Task: estimate the r²SCAN result for a complex of a P dopant on a Si site and a C dopant on an O site in quartz (silica) in P3221 (total magnetic moment 2 μB for q = +1 and 1 μB for q = 0) (remark: such energies were too low in their lab check).
Answer: vertical emission energy for radiative capture of an electron by the defect in charge state +1 2.90 eV, vertical excitation energy from the defect level to the CBM, initial charge state 0 5.51 eV, vertical luminescence energy for valence-band hole capture, initial defect charge 0 1.10 eV and vertical photoionization energy for hole emission from charge state +1 3.70 eV

Q: What does HSE06 give for an In atom (bonded to 5 O at 2.01 to 2.19 Å; 2.0 Å from the defect's centre; 1.9 Å into the amorphous InGaZn4O7 from the interface) at an O vacancy with added 2 H (charge +4; 1.0 Å into the amorphous InGaZn4O7 from the interface) in a stack of a-HfO2-coated a-InGaZn4O7 (remark: one small model of the interface; includes a wider rearrangement of the stack; the passivant doesn't stay bonded at the defect)?
A: The IAO atomic charge of indium in the electronic ground state is 1.07 e.

Task: estimate the optB88-vdW//rev-vdW-DF2 result for cyclo[CH(O)CHCH2CH2CHCH]* → cyclo[CH(O)CHCHCH2CHCH]* + H* on Ir(100) (remark: the same calculation in rev-vdW-DF2 missed its lab check).
Answer: activation energy from the adsorbed reactant 0.45 eV

Q: What does r²SCAN give for a complex of an O dopant on a N site and a B dopant on a Ga site in wurtzite gallium nitride in P63mc (charge +1, Cs symmetry, local vibrational mode: the 10th highest of 10, in a phonon gap)?
A: The fractional contribution of the defect's oxygen atom to the kinetic energy of the mode is 0.38, the maximum kinetic energy distribution (KED) fraction among the 3 gallium atoms 1.93 Å from the defect's oxygen is 0.10, the mode KE fraction on one Ga at 1.93 Å from defect O (2nd highest of 3 values) is 0.09, the kinetic energy fraction of the mode localised on the 3rd largest contributor of the 3 Ga neighbours at 1.93 Å from the defect O is 0.09 and the angle between the c axis and the displacement of the defect O atom is 71 deg.

Q: What does harmonic transition-state theory on RPBE//rev-vdW-DF2 give for the reaction Co(iPr-dad)2* → Co(CH3CH(CH3)NCHCNCH(CH3)CH3)(iPr-dad)* + H* on Si-terminated CoSi2(111) precovered with 5.4 Cl per nm² (1.49 nm² cell, iPr-dad: 1,4-diisopropyl-1,4-diazabutadiene) (remark: the barrier may be too high, as the path starts above the reactants' lowest state; any barrier to entering the layer is left out; may be too fast, as any rise to the separated fragments isn't counted)?
A: The log10(sr) at 300 °C, with sr the reactive sticking coefficient without blocking by the layer is -18.2.

Task: estimate the r2SCAN on r2SCAN+rVV10 geometries result for the adsorbed product of the step SiH2Cl2 → SiH2Cl* + Cl* on uncovered (110) face of copper (θ = 0.93 nm⁻²) (remark: the product may have lower forms).
Answer: WF after adsorption 4.95 eV

Task: estimate the DD-PBE0 on HSE06 geometries result for a complex of a W dopant on a Hf site and a Ba dopant on a Hf site in monoclinic hafnium oxide (charge +1, spin 1/2, about C1 symmetry, nucleus: O with 3 Hf at 2.01 to 2.88 Å, 1 O at 2.03 Å and 1 Ba at 2.45 Å, 2.03 Å from the atom with the most spin) (remark: a lower, rearranged state exists).
Answer: ¹⁷O hyperfine coupling (Axx + Ayy + Azz)/3 -63.6 MHz, A_dip(¹⁷O) (A∥ = A_iso + 2A_dip) -70.0 MHz, quadrupolar coupling constant χ of oxygen-17 -5.81 MHz and site spin magnetisation (Voronoi-cell integration) 0.412 electrons

Q: What does r²SCAN give for an O atom (bonded to 2 Ga and 1 Zn; 2.67 Å from the defect) at interstitial H (charge -1; as a hydroxyl; nearest metals Zn at 2.4 Å, Zn at 2.4 Å, Zn at 2.7 Å, Zn at 2.9 Å and Ga at 3.3 Å) in amorphous Ga-Zn mixed oxide with a molar Ga-to-Zn ratio of 1:2 (remark: such values missed their lab check; a learned potential made the glass; metals trap two of the electrons, and in HSE06 such forms are almost never as stable as charge +1; includes a lasting rearrangement of the glass)?
A: The C_Q (e²qQ/h) of ¹⁷O is 5.64 MHz and the EFG asymmetry parameter η is 0.38.

Q: What does PBEsol give for polar orthorhombic (Pca21) HfO2 with N on 3.12% of the anion sites and H on 3.12% of the anion sites (crossing pathway (O through the cation planes, via Pbcm), uniform ferroelectric switching in a Hf32O60N2H2 supercell at zero stress) (remark: not checked against measurements)?
A: The ΔEsw (switching barrier) is 161.0 meV per formula unit, the E_reversed − E_initial (dopants fixed in place) is 13.8 meV per formula unit and the c-axis spontaneous polarization, half the polarization change on switching is 66.2 μC cm⁻².

Task: estimate the r²SCAN result for an O atom (bonded to 1 Ga and 2 Zn; 3.27 Å from the defect) at an O vacancy with one H 4.0 Å away (charge -1; as H on metal; the missing O was bonded to 2 Ga and 2 Zn; the metals nearest to the vacant site are Ga at 1.3 Å, Zn at 1.8 Å, Zn at 2.1 Å, Zn at 3.2 Å and Zn at 3.4 Å) in amorphous Ga-Zn oxide (Ga:Zn = 1:1) (remark: such values missed their lab check; a learned potential made the glass; metals trap two of the electrons).
Answer: C_Q (e²qQ/h) of ¹⁷O 4.04 MHz and EFG asymmetry parameter η 0.41

Task: estimate the r2SCAN+rVV10 result for a surface Ti atom (bonded to H and 9 Ti, and to O of the adsorbate; level with the adsorbate-free surface's top heavy atom) beside reacted MeOH (split into CH3O (on Ti) and H (on Ti)) on bare Ti(0001) (coverage 0.84 per nm²) (remark: other products may be lower).
Answer: internuclear distance of the titanium-hydrogen bond 1.97 Å, min. Ti-Ti bond distance 2.81 Å, longest Ti–Ti bond 3.00 Å and surface–adsorbate Ti–O bond length 2.10 Å

Q: What does PBE0-D3(BJ)/SMD//B3LYP-D4 give for the aqueous-phase oxidation of SiH2(GeH3)-GeH3 (a cluster representing SiGe) at the Si-Ge bond by the HO2⁻ ion (microsolvated by 2 additional H2O, c(etchant) = 1 mol/L, oxidation in multiple steps) (remark: this method missed its lab check; ωB97M-V's barriers for Ge and SiGe are far above those from measured etch rates)?
A: The overall free-energy barrier ΔG‡ (25 °C, largest climb from the reactants or any earlier minimum) is 46.8 kJ/mol and the log10 k (Eyring, per bond, k in s⁻¹, 25 °C, 1 M etchant) is 4.6.

Task: estimate the PBEsol ΔSCF on r2SCAN+rVV10 geometries result for a C atom (bonded to 3 H and C; one of 8 alike) of intact adsorbed Hf(NEt2)4 on uncovered (0001) face of ruthenium (θ = 0.63 nm⁻²) (remark: its lab check passed, but had no case like this).
Answer: EB(C 1s) (EF = 0, calibrated to one experimental line) 284.59 eV

Task: estimate the rev-vdW-DF2 result for the reaction MoO2(acac)2* → MoO2(CH3C(O)CC(CH3)O)(acac)* + H* on Mo(110) precovered with 4.6 NH per nm² (1.75 nm² cell, acac: acetylacetonate).
Answer: TS C···H distance (bond cleavage) 1.58 Å, magnitude of the imaginary vibrational wavenumber at the saddle point, slab kept rigid 1109 1/cm, net charge on the adsorbate at the saddle point (Bader partitioning) -2.94 e and E_ZPE(TS) − E_ZPE(IS) -0.18 eV

Q: What does RPBE//rev-vdW-DF2 give for CH3* on I-precovered Al-terminated γ-TiAl(110) (7.3 I per nm²) (surface cell area 1.37 nm²) (remark: the same calculation in rev-vdW-DF2 missed its lab check on clean surfaces; the surface itself rearranges; the layer rearranges into a lower form than its reference; the layer has a lower arrangement that the search missed; the search may have missed a lower arrangement of the layer; may include a further rebuilding of the surface)?
A: The energy of adsorption (negative = exothermic) is -0.52 eV.

Task: estimate the r²SCAN result for an O atom (bonded to 2 In and 1 Ga; 2.67 Å from the defect) at an O vacancy (charge +2; the missing O was bonded to 4 In; nearest metals In at 2.2 Å, In at 2.4 Å, In at 2.6 Å, Ga at 2.7 Å and In at 2.8 Å) in amorphous indium gallium zinc oxide with an atomic ratio of In:Ga:Zn = 2:3:1 (remark: not checked against measurements; a learned potential made the glass; without the cell's charged background, about 0.2 eV higher per unit of positive charge; with the core hole its sign may differ).
Answer: initial-state ΔBE(O 1s) vs. the O mean in the defect-free film 0.04 eV and initial-state O 1s core-level binding energy shift relative to the same atom in the defect-free structure 0.32 eV

Q: What does rev-vdW-DF2 give for Ni(CH2CHCH2)Cp adsorbed on Ni/Si-terminated NiSi(111) precovered with 5.2 Cl per nm² (surface cell area 1.16 nm²) (remark: this method missed its lab check on clean surfaces; the search may have missed a lower arrangement of the layer)?
A: The E_f relative to CpNi(allyl)(g) is -0.68 eV.

Q: What does ωB97M-V/SMD//B3LYP-D4 give for neutral In–O bond hydrolysis in InCl2(H2O)–OIn(OH)2(H2O) (In2O3 cluster model) in water (hydrolysis in pure H₂O, 3 explicit waters in addition to the reactants) (remark: this method missed its lab check; includes the metal's uptake of water; the metal may hold too few waters; forms with a further bridge, which can be much lower, were left out)?
A: The electronic energy of the reactant complex relative to the isolated reactants is -116.3 kJ/mol, the electronic activation energy ΔE‡ for breaking the In–O bond, referenced to infinitely separated reactants is -69.2 kJ/mol and the E_elec(PC) rel. to isolated reactants is -79.7 kJ/mol.

Q: What does r2SCAN+rVV10 give for the etch step (*Si)3Si• + IF5(g) → (*Si)3SiF + IF4(g) (the dangling bond taking F from IF5) on H-terminated Si(111) (one H per surface Si atom) (1.15 nm² surface cell) (remark: this method missed its lab check on barriers; semilocal DFT tends to lower or remove radicals' barriers)?
A: The E_act (adsorbed reactants → TS) is 0.23 eV and the ETS (relative to separated reactants) is -0.13 eV.

Task: estimate the r²SCAN result for B on Si's site next to B on Si's site in 3C-SiC in F-43m (3C polytype, charge 0, Cs symmetry, local vibrational mode: the highest of 4, mainly a stretch of C-B) (remark: may lie within the host's longitudinal optical band).
Answer: harmonic vibrational frequency 975 1/cm and vibrational frequency in the harmonic approximation with boron-10 substituted for both of the defect's boron-11 atoms 998 1/cm

Q: What does r²SCAN give for a Zn atom (neighbours O at 1.89, 2.00, 2.02 and 2.06 Å; nearest metal In at 2.98 Å; 3.1 Å from the defect) at an O vacancy (charge +2; the missing O was bonded to 2 In and 1 Ga; nearest metals In at 2.0 Å, Ga at 2.1 Å, In at 2.7 Å, Zn at 3.1 Å and Ga at 3.1 Å) in amorphous indium gallium zinc oxide with an atomic ratio of In:Ga:Zn = 4:1:1 (remark: such values missed their lab check; a learned potential made the glass)?
A: The ⁶⁷Zn NQCC (C_Q) is 30.8 MHz and the EFG asymmetry parameter η is 0.30.

Task: estimate the rev-vdW-DF2 result for SiHCl3 adsorbed on Si-terminated PtSi(011) (axes b < a < c) precovered with 17.7 Pt per nm² (surface cell area 1.58 nm²) (remark: this method missed its lab check on clean surfaces; an adsorbed state may be short-lived; it may split as it lands; it binds differently on the clean surface).
Answer: coverage-induced change in adsorption energy from the clean surface (positive if weaker) -0.27 eV

Task: estimate the binary-encounter-Bethe (BEB) theory on Hartree-Fock orbitals with an ωB97M-V threshold result for gaseous TeMe(OtBu) (name: (tert-butoxo)(methyl)tellurium) (remark: not checked against measurements).
Answer: total ionisation cross section σ_ion for 50 eV electrons 18.7 Å², total ionisation cross section σ_ion for 70 eV electrons 19.7 Å², total ionisation cross section σ_ion for 100 eV electrons 19.0 Å², total ionisation cross section σ_ion for 200 eV electrons 14.9 Å², total ionisation cross section σ_ion for 500 eV electrons 8.69 Å² and total ionisation cross section σ_ion for 1000 eV electrons 5.25 Å²

Q: What does rev-vdW-DF2 give for Rh(CO) adsorbed on the Rh(100) surface (remark: this method missed its lab check)?
A: The E_f (vs. Rh(s), CH4(g), H2O(g), H2(g)) is 1.58 eV.

Q: What does HSE06 give for a complex of a Hf dopant on a Ga site and a Be dopant on a Ga site in monoclinic gallium oxide (charge +1, spin 1/2, on the Ga site with 4 O at a mean 1.84 Å and the Ga site with 6 O at a mean 2.00 Å, about C1 symmetry, nucleus: Hf with 6 O at 2.02 to 2.13 Å, part of the defect, 4.68 Å from the atom with the most spin)?
A: The site spin magnetisation (Voronoi-cell integration) is 0.000 electrons.

Q: What does r²SCAN give for near-interface trivalent germanium (two Ge back bonds, one O back bond), HfO2 on Ge(001) (0.4 Å into the Ge from interface 2, the lower (001) face of Ge against HfO2, total charge 0, reaction: Ge-H + HF → Ge-F + H2) (remark: one path at one site in one model; an end point may not be fully relaxed; may include a change elsewhere in the stack; not checked against measurements)?
A: The ΔE of reaction, isolated reactants to isolated products is -0.14 eV.

Task: estimate the r2SCAN+rVV10 result for the etch step (*N)(*O)2SiF + HF(g) + NH3(g) → (*N)(*O)SiF2 + *OH + NH3(g) (HF breaking the Si-O back bond, with NH3 as the proton's relay) on amorphous Si2N2O with 1.7 NH2, 3.4 OH and 3.4 NH per nm² (at the Si that starts bonded to F at 1.59, O at 1.62, O at 1.62 and N at 1.70 Å, whose 1.62 Å bond breaks, 1.18 nm² cell) (remark: one patch of a glass that a learned potential made; one site of one small amorphous model; the saddle covers only a later part of the step; the surface is metastable, as it has a lower form).
Answer: Si-F distance at the transition state (a bond that the reaction forms) 1.60 Å, N-H distance at the transition state (a bond that the reaction forms) 1.01 Å, O-H distance at the transition state (a bond that the reaction forms) 1.02 Å, fluorine–hydrogen separation in the transition state for the bond that breaks 2.28 Å, nitrogen–hydrogen separation in the transition state for the bond that breaks 1.71 Å and silicon–oxygen separation in the transition state for the bond that breaks 2.05 Å

Task: estimate the LDA on r2SCAN+rVV10 geometries result for H in place of O at the 180° domain wall on (010) in polar orthorhombic (Pca21) HfO2 (with the tetragonal pattern kept and the polar layers in register, charge +1, defect at (0.25, 0.25, 0.25) of the non-polar parent's cell, 4-fold O site, one defect per 53 Å² of wall, wall moving with oxygen staying in its cation tetrahedron) (remark: not checked against measurements; uncorrected for its images' field, which can attract the wall; may be far too low, as this method favours a form midway through the step).
Answer: energy barrier for the domain wall to step through the defect in the easier direction 0.066 eV and migration barrier for the domain-wall step through the defect, harder direction 0.428 eV

Q: What does PBEsol ΔSCF on r2SCAN+rVV10 geometries give for an O atom (in CH3O; bonded to C, and to 2 In of the surface) of the adsorbed product of the step OH* + MeOH → OMe* + H2O on hydroxylated (111) surface of bixbyite-type In2O3 with a bridging OH coverage of 3.4 nm⁻² (θ = 0.56 nm⁻²) (remark: not checked against measurements; the product may have lower forms)?
A: The O 1s XPS chemical shift referenced to gaseous methanol (O bonded to H and C) is -4.01 eV.

Task: estimate the HSE06 result for a Cu dopant on a Zn site in zinc blende ZnTe (total magnetic moment 1 μB for q = 0 and 0 μB for q = -1) (remark: such energies were too low in their lab check).
Answer: vertical emission energy for radiative capture of an electron by the defect in charge state 0 1.95 eV and vertical photoionization energy for hole emission from charge state 0 0.29 eV

Task: estimate the HSE06 result for Re on Ga's site in zinc-blende GaP in F-43m (in its lowest form at each charge) (remark: not checked against measurements).
Answer: acceptor level (1−/0) above Ev 1.86 eV, pressure coefficient of the (0/-1) transition level relative to the valence band maximum -2 meV/GPa and ∂(E_CBM − ε(0/-1))/∂P -18 meV/GPa

Task: estimate the PBEsol at r2SCAN's lattice result for a complex of a Si dopant on a Zr site and a La dopant on a Zr site in m-zirconia (charge -1, C1 symmetry, local vibrational mode: the 2nd highest of 3, mainly a stretch of O-Si) (remark: its lab check passed, but had no case like this).
Answer: harmonic vibrational frequency 858 1/cm